Computed values

r2SCAN meta-GGA predicts that RbCuCdF<sub>6</sub> (space group Imma) has a m<sub>e</sub>*[010] of 1.4 m₀, an electron effective mass along c of 22 m₀ and an effective electron mass in the a direction of 30 m₀. r²SCAN+U gives Li<sub>3</sub>NiOF<sub>3</sub> (space group P4/mmm) an electron mass m* in the basal (ab) plane of 14 m₀ and an electron effective mass along c of 21 m₀. r²SCAN+U+rVV10 predicts that Tl2MnCl2F2 (space group I4/mmm) has an electron mass m* in the basal (ab) plane of 0.48 m₀ and an electron effective mass along c of 0.73 m₀. r²SCAN+rVV10 gives K2AgGeBr5 (space group Cmc21) an effective electron mass in the a direction of 0.27 m₀ and an electron effective mass along c of 1.4 m₀. r²SCAN+rVV10 predicts that CsAg<sub>2</sub>NbCl<sub>8</sub> (space group P-1) has an electron eff. mass (5° off the (100) normal) of 0.90 m₀, an electron effective mass at 7° from the c axis of 2.0 m₀ and a m<sub>e</sub>* at 8° from the (010) plane normal of 15 m₀. r²SCAN+rVV10 gives TlAgTiBr<sub>6</sub> (space group P312) an electron mass m* in the basal (ab) plane of 2.7 m₀ and an electron effective mass along c of 2.5 m₀. r²SCAN+rVV10 gives Tl<sub>2</sub>ZrBr<sub>4</sub>Cl<sub>2</sub> (space group C2/m) a m<sub>e</sub>*[010] of 0.99 m₀, an electron effective mass at 17° from the c axis of 1.4 m₀ and an electron eff. mass (17° off the (100) normal) of 6.6 m₀. r2SCAN meta-GGA predicts that Li<sub>2</sub>BaSnS<sub>4</sub> (space group I-42m) has an electron mass m* in the basal (ab) plane of 0.67 m₀ and an electron effective mass along c of 0.57 m₀. r2SCAN meta-GGA predicts that TlIF<sub>6</sub> (space group R-3m) has an electron mass m* in the basal (ab) plane of 1.2 m₀ and an electron effective mass along c of 1.3 m₀. r2SCAN meta-GGA gives Ag<sub>8</sub>TiS<sub>6</sub> (space group Pmn2<sub>1</sub>) an effective electron mass in the a direction of 0.35 m₀, a m<sub>e</sub>*[010] of 0.36 m₀ and an electron effective mass along c of 0.38 m₀. r²SCAN+rVV10 predicts that Ba2YInS5 (space group Cmc21) has an effective electron mass in the a direction of 0.22 m₀, an electron effective mass along c of 0.39 m₀ and a m<sub>e</sub>*[010] of 0.65 m₀. r²SCAN+rVV10 predicts that FrK<sub>2</sub>Ag<sub>3</sub>Bi<sub>2</sub> (space group R-3m) has an electron mass m* in the basal (ab) plane of 0.19 m₀ and an electron effective mass along c of 0.55 m₀. r2SCAN meta-GGA gives Mn<sub>2</sub>HfSe<sub>4</sub> (space group P4<sub>1</sub>22) an electron mass m* in the basal (ab) plane of 0.40 m₀ and an electron effective mass along c of 0.36 m₀. r²SCAN+U predicts that cobalt(II) metavanadate (space group Amm2) has an effective electron mass in the a direction of 2.4 m₀, a m<sub>e</sub>*[010] of 2.6 m₀ and an electron effective mass along c of 12 m₀. r2SCAN meta-GGA predicts that LaHoPdSe<sub>3</sub> (space group P2<sub>1</sub>/m) has an electron eff. mass (7° off the (100) normal) of 0.27 m₀, a m<sub>e</sub>*[010] of 0.34 m₀ and an electron effective mass at 7° from the c axis of 2.9 m₀. r2SCAN meta-GGA gives La(SH)<sub>3</sub> (space group P6<sub>3</sub>/m) an electron mass m* in the basal (ab) plane of 1.2 m₀ and an electron effective mass along c of 1.2 m₀.